Calculated properties

Crystal, System, Functional, Remark, Result
monoclinic HfO2(010) sandwiched between TiN(001) electrodes with an excess of 7.5 O atoms/nm², Ti atom (bonded to 5 N at 2.02 to 2.17 Å and 1 O at 2.15 Å; bonded to the added O; 4.4 Å into the electrode from the electrode's other outer plane) at O on N's site (4.4 Å into the electrode from the electrode's outer plane) in a stack, DFT-r2SCAN, one small model of the interface, Bader charge of Ti (ground state) 1.92 e
clean TiN(100), "surface Ti atom (bonded to 5 N, and to C of the adsorbate; level with the adsorbate-free surface's top heavy atom) beside intact adsorbed CF3, coverage = 0.86/nm2", r2SCAN on r2SCAN+rVV10 geometries, -, "Bader charge of Ti (ground state) 1.88 e; Bader charge of Ti (with the core hole, counting its charge) 1.50 e"